TiO2 in the rutile structure with Al on 2 of the Ti sites and 1 O site left vacant in 16 formula units, lowest arrangement found, (110) film at 0% biaxial strain, space group Fmm2, the ideal rutile cell's axes a ≤ b | r2SCAN+rVV10 (remark: not checked against measurements; functionals disagree on whether it's polar; for one orientation of the dopants; the cell is polar, so this may be a frozen ferroelectric's response; undoped rutile TiO2 comes out much too soft; includes local shifts around the defects) | ionic polarisation using formal charges: 7.6 μC/cm2
β-Ga2O3 (C2/m) with Ce on 4.17% of the Ga sites (1.6×10²¹ cm⁻³), periodic array of neutral dopants, site beside 6 O, at the undoped r2SCAN lattice, site symmetry m, no spin-orbit coupling | TASK on r2SCAN geometries (remark: not checked against measurements; dopant states pin the Fermi level, so the carrier count is an estimate) | mean energy of the lowest majority-spin Ce f level in the conduction band (above the valence band edge): 4.53 eV | bottom of the lowest majority-spin Ce f level in the conduction band (above the valence band edge): 4.52 eV | top of the lowest majority-spin Ce f level in the conduction band (above the valence band edge): 4.57 eV | filling of the lowest majority-spin Ce f level in the conduction band: 83 % | share on Ce of the lowest majority-spin Ce f level in the conduction band: 97 %
(101)-oriented α-cristobalite SiO2 with a single-silanol surface concentration of 4.9 × 10¹⁴ cm⁻², Zr atom (bonded to 4 I, and to O of the surface) of intact adsorbed ZrI4, surface coverage 0.61 nm⁻² | r2SCAN ΔSCF on r2SCAN+rVV10 geometries (remark: not checked against measurements; less sure for a transition metal in a compound) | Zr 3d5/2 XPS peak shift in binding energy, referenced to Zr with 4 bonded I neighbours in ZrI4 vapour: -0.64 eV | Zr 3d5/2 binding-energy shift excluding final-state relaxation, relative to Zr coordinated to 4 I in gaseous ZrI4: -0.07 eV | final-state contribution to the Zr 3d5/2 core-level shift relative to Zr bonded to 4 I in gas-phase ZrI4: -0.57 eV
electron-attachment-induced fragmentation of vapor-phase TiF3(OH) into TiF2(OH)⁻ and neutral F | ωB97M-V//ωB97X-D3(BJ) (remark: not checked against measurements) | thermochemical threshold at 0 K: 4.89 eV
RuAl in Pm-3m, dissolved Ge, rich limits set by the pure elements or spontaneous vacancies, ignoring other compounds | optB86b-vdW on r2SCAN geometries (remark: the same calculation in r2SCAN missed its lab check; this route is in doubt) | equilibrium E_a for Ru-vacancy-assisted diffusion from the ground-state site, Ru-rich: 5.11 eV | Q (V_Al mechanism, equilibrium, Ru-rich, from the most stable site): 5.33 eV | Q (V_Ru mechanism, equilibrium, Al-rich, from the most stable site): 2.17 eV | equilibrium E_a for Al-vacancy-assisted diffusion from the ground-state site, Al-rich: 7.41 eV
diamond cubic Si, ruthenium at an interstitial site (Ru_i), charge -1, spin 1/2, about D2d symmetry, nucleus: Si with 4 Si at 2.35 to 2.36 Å, 4.48 Å from the atom with the most spin, mean of 4 alike | HSE06 (remark: the isotropic part lacks core polarization) | isotropic hyperfine interaction with the ²⁹Si nucleus: 4.03 MHz | axial spin-dipolar term b of the ²⁹Si A-tensor (A∥ = a_iso + 2b): -0.45 MHz
non-crystalline InGaZnO4, O atom (bonded to 3 Ga; 3.98 Å from the defect) at an O vacancy (charge 0; the missing O was bonded to 2 Ga and 1 Zn; nearest metals Ga at 1.6 Å, Zn at 1.6 Å, Ga at 1.7 Å, Zn at 3.1 Å and In at 3.3 Å) | HSE06 on r2SCAN geometries (remark: such values missed their lab check; a learned potential made the glass) | C_Q(¹⁷O): 5.82 MHz
polar Pca2₁ phase of ZrO2 with 6.25 cat.% Be and compensating vacancies on 3.12% of O sites, no applied stress, random alloy modelled by one Zr30Be2O62 SQS, single-domain, axis convention: 1 the longest axis, 3 parallel to P on the fluorite-referenced branch | r2SCAN (remark: not checked against measurements) | elastic tensor component C11: 319 GPa | elastic tensor component C22: 345 GPa | elastic tensor component C33: 347 GPa | elastic tensor component C23: 116 GPa | elastic tensor component C13: 94 GPa | elastic tensor component C12: 121 GPa
CuAu-ordered GaAlAs2 in P-4m2, interstitial N, an ordered alloy | r2SCAN with HSE06 band edges (remark: a lower state may be missing) | most positive thermodynamically stable charge state: 1 e | lowest charge state that is stable: -1 e
W2C in No. 162, silver at an interstitial site (Ag_i) | RPBE on r2SCAN geometries (remark: not checked against measurements) | impurity formation energy of Ag with μ_Ag = E_bulk(Ag): 6.16 eV
intact O2 molecule in the interstitial space of amorphous In–Ga–Zn oxide (In/Ga/Zn = 3/1/2), mean over positions adjacent to cavities, electron chemical potential at the CBM, measured from O2 gas | DD-PBE0 (remark: a learned potential made the glass; not checked against measurements, and a related check on crystals missed; without dispersion) | ΔE_f (charge 0): 1.29 eV | ΔE_f (charge -1): 0.32 eV | ΔE_f (charge -2): -0.32 eV
gaseous NbEtF4⁻, doublet, anion of: ethyltetrafluoroniobium | ωB97X-D3(BJ) | zero-point vibrational energy (ZPVE): 1.941 eV